With r2SCAN meta-GGA, we obtain for NiCuAl3 (space group P3m1) (remark: doubtful: it includes the strain energy of another functional's geometry) a formation enthalpy of -0.45 eV/atom.